Computed values

When a neutral Ba vacancy in BaGeTeO6 (P-6c2) (Ba-rich) is calculated with r²SCAN, the E_f is 12.91 eV.